Nb3SBr7 in P3m1, vacant S site
functional: r2SCAN+rVV10 with HSE06 band edges
free-to-bound emission linewidth at room temperature (electron capture in charge state +1): 0.27 eV

ZnS in P3m1, Zn-site Cu, site 1b at 1/3 2/3 0.75
functional: r2SCAN with HSE06 band edges
remark: further charges may be stable
free-to-bound emission linewidth at room temperature (electron capture in charge state 0): 0.27 eV

cubic Y2O3 in Ia-3, Al on Y's site, site 8a at 0 0 0
functional: r2SCAN with HSE06 band edges
remark: further charges may be stable
free-to-bound emission linewidth at room temperature (electron capture in charge state +1): 0.73 eV

epsilon-GaSe, Se-site I, site 2g at 0 0 0.35
functional: r2SCAN+rVV10 with HSE06 band edges
emission linewidth at room temperature for hole capture by the 0 charge state: 0.46 eV

orthorhombic ZnSb in Pbca, N on Sb's site
functional: r2SCAN with HSE06 band edges
emission linewidth at room temperature for hole capture by the -1 charge state: 0.18 eV

Li2ZnSnSe4 in Pc, Al on Sn's site
functional: r2SCAN with HSE06 band edges
free-to-bound emission linewidth at room temperature (electron capture in charge state 0): 0.47 eV

Sr5Ti2N6 in C2/c, Sr-site La, site 8f at 0.16 0.38 0.72
functional: r2SCAN with HSE06 band edges
remark: further charges may be stable
emission linewidth at room temperature for hole capture by the 0 charge state: 0.43 eV

Rb3Ac2BiS6 in C2/m, S-site N, site 8j at 0.23 0.34 0.71
functional: r2SCAN+rVV10 with HSE06 band edges
free-to-bound emission linewidth at room temperature (electron capture in charge state 0): 0.48 eV

Mg3SeS2 in Immm, vacant Se site
functional: r2SCAN with HSE06 band edges
remark: further charges may be stable
emission linewidth at room temperature for hole capture by the +1 charge state: 0.51 eV

BaCa2MgSi2O8 in P-3, O-site N, site 6g at 0.12 0.35 0.68
functional: r2SCAN with HSE06 band edges
free-to-bound emission linewidth at room temperature (electron capture in charge state 0): 0.76 eV

ZnInGaO4 in R3m, Zn-site Pb
functional: hybrid DFT (HSE06)
remark: further charges may be stable
emission linewidth at room temperature for hole capture by the +1 charge state: 0.65 eV

BiGaTeO6 in P312, antisite Ga on the Te sublattice
functional: r2SCAN with HSE06 band edges
free-to-bound emission linewidth at room temperature (electron capture in charge state -2): 0.67 eV

Sr2YAg5S6 in C2/m, H interstitial
functional: r2SCAN with HSE06 band edges
emission linewidth at room temperature for hole capture by the -1 charge state: 0.33 eV

LuNbO4 in P2/c, F on O's site, site 4g at 0.25 0.07 0.59
functional: r2SCAN with HSE06 band edges
remark: further charges may be stable
emission linewidth at room temperature for hole capture by the 0 charge state: 0.60 eV

TiSn3O8 in Immm, interstitial H
functional: hybrid DFT (HSE06)
remark: further charges may be stable
emission linewidth at room temperature for hole capture by the 0 charge state: 0.68 eV

ZnTiF6 in R-3, F-site S
functional: r2SCAN with HSE06 band edges
remark: further charges may be stable
emission linewidth at room temperature for hole capture by the -1 charge state: 0.74 eV